Computed values

InMe3 adsorbed on TiN(111), with a full layer of O in the places of the next N, and H on one O in three, coverage 1.08 per nm², intact by r2SCAN+rVV10 (remark: an idealized termination) => net atoms-in-molecules (Bader) charge on the adsorbate 0.02 e, ΔΦ_ads 0.57 eV
Si(nPr)Cl3 adsorbed on bare Mo(110), coverage 0.89 per nm², intact by r2SCAN+rVV10 (remark: at best metastable, as a reacted form is lower in r2SCAN+rVV10) => net atoms-in-molecules (Bader) charge on the adsorbate -0.15 e, ΔΦ_ads -0.87 eV
clean beta-phase Ga2O3(010) substrate after TaCl5 adsorption, associative (non-dissociative) adsorption at 0.73 nm⁻² by r2SCAN+rVV10 (remark: partly dissociated, with a bond stretched by over 18%; the surface is metastable, as it has a lower form; at best metastable, as a reacted form is lower in r2SCAN+rVV10) => net atoms-in-molecules (Bader) charge on the adsorbate 0.00 e, ΔE_vac on adsorption 0.03 eV
RuO4 adsorbed on amorphous SiO2 with 4.1 F per nm², coverage 0.69 per nm², intact by r2SCAN+rVV10 (remark: one small patch, and a learned potential made the glass; the surface is metastable, as it has a lower form) => net atoms-in-molecules (Bader) charge on the adsorbate -0.01 e, ΔE_vac on adsorption -0.03 eV
CH3C(O)CHC(CH2)O adsorbed on Al/Ir-terminated IrAl(110) by rev-vdW-DF2 => net QTAIM charge on the adsorbate -1.25 e, work function change upon adsorption at one adsorbate per 1.02 nm² -0.64 eV, harmonic ν_max of the adsorbate 3111 cm-1
adsorption structure of SiH3 on unterminated cubic TaN(100), distorted, associative (non-dissociative) adsorption at 0.65 nm⁻² by r2SCAN+rVV10 (remark: the thin slab distorts; the surface is metastable, as it has a lower form; at best metastable, as a reacted form is lower in r2SCAN+rVV10) => net atoms-in-molecules (Bader) charge on the adsorbate -0.46 e, ΔΦ_ads 0.24 eV, adsorbate magnetic moment, Hirshfeld spin analysis, magnitude 0.00 Bohr magnetons
CH3C(CH)C(CH2)CH2 adsorbed on Ru(10-15) by rev-vdW-DF2 => net QTAIM charge on the adsorbate -0.69 e, work function change upon adsorption at one adsorbate per 1.35 nm² -0.48 eV, harmonic ν_max of the adsorbate 3072 cm-1
HCO on O-precovered Rh(111) (7.9 O/nm²), A = 1.01 nm² by rev-vdW-DF2 (remark: the layer rearranges into a higher form than its reference, and a lower one may exist; the search may have missed a lower arrangement of the layer) => net QTAIM charge on the adsorbate -0.13 e, work-function difference between the surface with and without the adsorbate -0.34 eV, harmonic ν_max of the adsorbate 2876 cm-1
CHCHCHCC adsorbed on the Mo/N-terminated (001) surface of β-Mo2N by rev-vdW-DF2 => net QTAIM charge on the adsorbate -1.81 e, work function change upon adsorption at one adsorbate per 1.08 nm² 0.06 eV, harmonic ν_max of the adsorbate 3004 cm-1
SiH2N(CH3)2 adsorbed on Ni/Si-terminated NiSi(111) by rev-vdW-DF2 => net QTAIM charge on the adsorbate -0.12 e, work function change upon adsorption at one adsorbate per 1.16 nm² -0.84 eV, harmonic ν_max of the adsorbate 3034 cm-1
SiH2CH3* on Si-terminated NiSi2(111) by rev-vdW-DF2 => net QTAIM charge on the adsorbate 0.17 e, work function change upon adsorption at one adsorbate per 1.15 nm² -0.20 eV, harmonic ν_max of the adsorbate 3018 cm-1
Si-terminated TiSi(210) slab with CH3CH2CH adsorbed (bulk axes b < c < a) by rev-vdW-DF2 => net QTAIM charge on the adsorbate -1.14 e, work function change upon adsorption at one adsorbate per 0.97 nm² -0.51 eV, harmonic ν_max of the adsorbate 3017 cm-1
ZrCl4 on clean anatase TiO2(101), associative (non-dissociative) adsorption at 0.86 nm⁻² by r2SCAN+rVV10 => net atoms-in-molecules (Bader) charge on the adsorbate 0.06 e, ΔE_vac on adsorption 0.90 eV
tBuNH2 adsorbed on bare W(110), associative (non-dissociative) adsorption at 0.88 nm⁻² by r2SCAN+rVV10 => net atoms-in-molecules (Bader) charge on the adsorbate 0.03 e, ΔΦ_ads -1.25 eV
clean beta-phase Si3N4(0001) substrate after NH2 adsorption, associative (non-dissociative) adsorption at 0.67 nm⁻² by r2SCAN+rVV10 (remark: the surface is metastable, as it has a lower form) => net atoms-in-molecules (Bader) charge on the adsorbate -0.77 e, ΔE_vac on adsorption 0.01 eV, adsorbate magnetic moment, Hirshfeld spin analysis, magnitude 0.01 Bohr magnetons
cyclo-CH2CH2CH2CH2CH adsorbed on the Al/Co-terminated CoAl(110) surface by rev-vdW-DF2 => net QTAIM charge on the adsorbate -0.49 e, work function change upon adsorption at one adsorbate per 0.91 nm² -1.08 eV, harmonic ν_max of the adsorbate 2996 cm-1